Simulation summary

DFT-PBEsol predicts that a neutral Si-on-Ir antisite in LaIrSiP in P4/nmm (32-atom cell, from the pure elements) has a formation energy of 2.09 eV.
GAM gives a neutral Au vacancy (site 1 of 2) in Pd12Au3Sb in P4/mmm (32-atom cell, from the pure elements) (remark: doubtful: it includes the strain energy of another functional's geometry) a formation energy of 1.43 eV.
SevenNet-l3i5 (machine-learned potential) gives a neutral missing Pd atom (v_{Pd}) (next to 2 Ga, 2 Ge and 7 Pd) in orthorhombic Pd8Ga2Ge in Immm (33-atom cell, from the pure elements) a formation energy of 0.73 eV.
DFT-PBEsol predicts that a neutral missing O atom (v_{O}) (4-fold site) in orthorhombic Ca2IrO4 in Cmmm (28-atom cell, from the pure elements) has a formation energy of 3.53 eV.
AM05 gives a neutral missing Ir atom (v_{Ir}) in rhombohedral KIrS2 in R-3m (28-atom cell, from the pure elements) (remark: doubtful: it includes the strain energy of another functional's geometry) a formation energy of 2.61 eV.
hybrid DFT (HSE06) gives a neutral Rh-on-Y antisite in YScRhNi in F-43m (32-atom cell, from the pure elements) (remark: doubtful: it includes the strain energy of another functional's geometry) a formation energy of 1.10 eV.
DFT-PBEsol gives a neutral missing S atom (v_{S}) in orthorhombic Rb2Ni3S4 in Fmmm (36-atom cell, from the pure elements) a formation energy of 2.23 eV.
DFT (r2SCAN) gives a neutral Se antisite on the S site (Se_{S}) in rhombohedral Cd2Hg2SSe3 in R3m (32-atom cell, from the pure elements) a formation energy of 0.03 eV.
DFT (r2SCAN) predicts that a neutral missing N atom (v_{N}) (4-fold site) in monoclinic Li4Sr3Ge2N6 in C2/m (45-atom cell, from the pure elements) has a formation energy of 3.17 eV.
DFT-PBEsol gives a neutral Sn vacancy (site 1 of 2) in SnSi2Ge3 in Pm (24-atom cell, from the pure elements) a formation energy of 2.08 eV.
DFT-PBEsol gives a neutral missing Sn atom (v_{Sn}) (site 2 of 2) in monoclinic Li2SnS3 in C2/c (24-atom cell, from the pure elements) (remark: doubtful) a formation energy of 6.19 eV.
DFT (r2SCAN) predicts that a neutral missing Rh atom (v_{Rh}) in orthorhombic MgRh2Si in Cmcm (24-atom cell, from the pure elements) has a formation energy of 1.92 eV.
hybrid DFT (HSE06) predicts that a neutral N interstitial in RhCu2Al3 in P-3m1 (36-atom cell, from the pure elements) (remark: doubtful: it includes the strain energy of another functional's geometry) has a formation energy of 1.28 eV.
DFT (r2SCAN) gives a neutral Nb vacancy in NbMoS2Se2 in P-1 (24-atom cell, from the pure elements) (remark: doubtful: it includes the strain energy of another functional's geometry) a formation energy of 5.57 eV.
LAK gives a neutral missing P atom (v_{P}) (site 1 of 3) in orthorhombic In6P5As in Pmm2 (24-atom cell, from the pure elements) (remark: doubtful: it includes the strain energy of another functional's geometry) a formation energy of 2.77 eV.
DFT (r2SCAN) gives a neutral missing Au atom (v_{Au}) (site 4 of 5) in tetragonal Sr2Au7Zn in P-4m2 (30-atom cell, from the pure elements) a formation energy of 0.63 eV.